Simulation summary

Si at the Σ5 (001) twist grain boundary in fcc Al, 1.25 solute atoms per nm²; RPBE (remark: the same calculation in r2SCAN missed its lab check); ΔE_seg of the lowest-energy segregation site vs. the most stable bulk Al site (negative = favourable): -0.20 eV